Computed values

* MnFe6PtN2 (Fm-3m): r2SCAN ε_misfit on Si(001) (best match with symmetry retained) 0.4 %, area of the smallest cell lattice-matched to silicon (001) to within 2% 30 Å², epitaxial strain on Si(001) (best simple symmetry-preserving lattice match) 0.4 %, epitaxial strain on Si(001) (best simple match) 0.4 %
* intermetallic KCaBi (P4/nmm, #129): r2SCAN ε_misfit on Si(001) (best match with symmetry retained) 1.0 %, area of the smallest cell lattice-matched to silicon (001) to within 2% 30 Å², epitaxial strain on Si(001) (best simple match) 1.0 %
* YHSe (P4/nmm): r2SCAN ε_misfit on Si(001) (best match with symmetry retained) 0.4 %, area of the smallest cell lattice-matched to silicon (001) to within 2% 15 Å², epitaxial strain on Si(001) (best simple match) 0.4 %
* BaLaMgO₂(BO₃) (P4bm, #100): r2SCAN ε_misfit on Si(001) (best match with symmetry retained) 4.1 %, area of the smallest cell lattice-matched to silicon (001) to within 2% 133 Å², epitaxial strain on Si(001) (best simple symmetry-preserving lattice match) 4.1 %, epitaxial strain on Si(001) (best simple match) 4.1 %
* BaSrAlO₂(BO₃) (P4bm, #100): r2SCAN ε_misfit on Si(001) (best match with symmetry retained) 1.8 %, area of the smallest cell lattice-matched to silicon (001) to within 2% 30 Å², epitaxial strain on Si(001) (best simple symmetry-preserving lattice match) 1.8 %, epitaxial strain on Si(001) (best simple match) 1.8 %